Crystal, Symmetry, System, Theory, Remark, Result
an O vacancy holding one H in amorphous InGaZnO4 (cooled at 3 K/ps), -, "charge 0, with H bonded to Ga at 1.61 Å, In at 2.02 Å, and 2.40 Å from the nearest O", r²SCAN, a learned potential made the glass, QTAIM charge of H -0.46 e
interstitial H in amorphous In-Ga-Zn-O with an In:Ga:Zn atomic ratio of 2:1:3, -, "q = 0, μ₃-H with r(Zn–H) = 1.61, 1.74, 1.88 Å and shortest r(O···H) = 2.17 Å", r²SCAN, a learned potential made the glass, QTAIM charge of H -0.26 e
an O vacancy holding one H in amorphous In-Ga-Zn oxide (In:Ga:Zn = 1:1:4), -, "charge 0, with H bonded to Zn at 1.64 Å, In at 2.13 Å, and 2.60 Å from the nearest O", r²SCAN, a learned potential made the glass, QTAIM charge of H -0.40 e
an extra H atom in amorphous MoN, -, "in one cell, at the highest saddle of the easiest endless path, with nearby atoms Mo 1.70, Mo 1.76, Mo 1.78, N 1.92 Å away", r²SCAN, a learned potential made the glass, Bader charge QB of hydrogen -0.41 e; approximate partial molar volume of hydrogen (per atom) 4.3 Å3; maximum atomic displacement in the host (occurring for Mo) 0.16 Å
"single hydrogen atom at an oxygen vacancy site in amorphous In-Ga-Zn oxide, cation ratio In:Ga:Zn = 1:3:6", -, "q = 0, d(H–Zn) = 1.70 Å, 1.71 Å, d_min(H···O) = 2.73 Å", r²SCAN, a learned potential made the glass, QTAIM charge of H -0.45 e
"single hydrogen atom at an oxygen vacancy site in amorphous In-Ga-Zn oxide, cation ratio In:Ga:Zn = 1:4:1", -, "q = 0, d(H–Ga) = 1.60 Å, 2.07 Å, d_min(H···O) = 2.62 Å", r²SCAN, a learned potential made the glass, QTAIM charge of H -0.39 e
"single hydrogen atom at an oxygen vacancy site in amorphous In-Ga-Zn oxide, cation ratio In:Ga:Zn = 1:3:2", -, "q = 0, d(H–Ga) = 1.56 Å, 1.95 Å, d_min(H···O) = 2.52 Å", r²SCAN, a learned potential made the glass, QTAIM charge of H -0.39 e
TaN, P-6m2, "H bound to the N vacancy, H coordinated by 6 Ta and 2 N", r²SCAN, -, QTAIM atomic charge q(H) -0.60 e; hydrogen atomic volume V from Bader partitioning 5.4 Å3
interstitial hydrogen in amorphous indium silicon oxide (In:Si = 5:1), -, "charge: 0, H–In bond: 2.32 Å, nearest O to H: 2.42 Å", r²SCAN, a learned potential made the glass, QTAIM charge of H -0.01 e
interstitial hydrogen in amorphous gallium zinc oxide (Ga:Zn = 2:1), -, "q = 0, H–Zn = 1.71 Å, H–Ga = 1.91 Å, nearest O at 2.35 Å from H", r²SCAN, a learned potential made the glass, QTAIM charge of H -0.16 e
"single hydrogen atom at an oxygen vacancy site in amorphous In-Ga-Zn oxide, cation ratio In:Ga:Zn = 3:1:1", -, "q = 0, H–Zn = 1.75 Å, H–In = 1.85 Å, nearest O at 2.27 Å from H", r²SCAN, a learned potential made the glass, QTAIM charge of H -0.34 e
interstitial H in amorphous In-Ga-Zn-O with an In:Ga:Zn atomic ratio of 1:2:1, -, "charge: 0, H–Zn bond: 1.78 Å, nearest O to H: 2.42 Å", r²SCAN, a learned potential made the glass, QTAIM charge of H -0.07 e
MoN, Pnma, "H trapped at a vacancy of N, H next to 6 Mo", r²SCAN, -, QTAIM atomic charge q(H) -0.48 e; hydrogen atomic volume V from Bader partitioning 4.6 Å3
an O vacancy holding one H in amorphous In-Ga-Sn-Zn oxide (In:Ga:Sn:Zn = 2:1:1:2), -, "charge 0, with H bonded to Zn at 1.81 Å, Sn at 1.90 Å, and 2.72 Å from the nearest O", r²SCAN, a learned potential made the glass, QTAIM charge of H -0.49 e
AlN, P63mc, "H_i at the (10-10) IDB*, net charge +1 e", r²SCAN, -, "net atomic charge of H from Bader analysis, lowest-energy site in the fault 0.28 e; distance between hydrogen and its closest atom at the energetically most favorable site in the fault 1.021 Å; Q_Bader(H), far from the fault 0.24 e; H nearest-neighbour distance far from the fault plane 1.01 Å"
Ni, Fm-3m, "H bound to a monovacancy, FM, H coordinated by 5 Ni", RPBE, -, QTAIM atomic charge q(H) -0.19 e; hydrogen atomic volume V from Bader partitioning 3.6 Å3; local magnetic moment on H 0.00 μ_B; change in total magnetic moment relative to the perfect crystal -1.2 μ_B
"V_O filled by one H in amorphous In-Ga-O, In:Ga = 1:5", -, "charge: 0, H–Ga bond: 1.61 Å, nearest O to H: 2.61 Å", r²SCAN, a learned potential made the glass, QTAIM charge of H -0.45 e
an extra H atom in amorphous Ir45Ta55, -, "in one cell, at the highest saddle of the easiest endless path, with nearby atoms Ta 1.80, Ta 1.80, Ta 1.83 Å away", r²SCAN, a learned potential made the glass, Bader charge QB of hydrogen -0.57 e; approximate partial molar volume of hydrogen (per atom) 2.0 Å3; maximum atomic displacement in the host (occurring for Ta) 0.28 Å
"single hydrogen atom at an oxygen vacancy site in amorphous In-Sn-Zn oxide, cation ratio In:Sn:Zn = 3:1:2", -, "q = 0, H–Sn = 1.86 Å, H–In = 2.36 Å, nearest O at 2.67 Å from H", r²SCAN, a learned potential made the glass, QTAIM charge of H -0.49 e
GaAs, F-43m, "cleavage through a sheet of interstitial H in the (110) plane, 8.8 H per nm² or 2 per primitive cell of the plane, neutral cell, cut between atomic planes 2.00 Å apart, with Ga and As outermost on both sides, with H on the relaxed surface after cleaving", r²SCAN, -, H QTAIM charge (lower of 2 unique values) -0.34 e; Bader charge on H (higher of 2 distinct values) -0.20 e; minimum H-As distance 1.508 Å; vertical distance of hydrogen above the highest host atom (smaller of 2 different values) 1.03 Å; vertical distance of H above the outermost host atom (larger of 2 distinct values) 1.28 Å; minimum H-Ga distance 1.552 Å
TiC, Fm-3m, "interstitial hydrogen atom, most favorable position, H 1-fold coordinated by C", r²SCAN, -, QTAIM atomic charge q(H) -0.19 e; hydrogen atomic volume V from Bader partitioning 2.6 Å3
Cu, Fm-3m, "cleavage through a sheet of interstitial H in the (111) plane, 18.09 H per nm² or 1 per primitive cell of the plane, neutral cell, cut between atomic planes 2.06 Å apart, with H on the relaxed surface after cleaving", r²SCAN, -, QTAIM atomic charge q(H) -0.26 e; minimum H-Cu distance 1.684 Å; signed perpendicular distance Δz of H above the outermost atom of the host 0.84 Å
additional H atom in a-Ta50N32O18, -, "single cell, highest saddle point on the lowest-barrier percolation path, Ta neighbors at 1.86, 1.93 and 1.96 Å", r²SCAN, a learned potential made the glass, Bader charge QB of hydrogen -0.58 e; approximate partial molar volume of hydrogen (per atom) 2.4 Å3; maximum atomic displacement in the host (occurring for Ta) 0.09 Å
HfC, Fm-3m, "H bound to the C vacancy, H coordinated by 6 Hf", r²SCAN, -, QTAIM atomic charge q(H) -0.73 e; hydrogen atomic volume V from Bader partitioning 8.2 Å3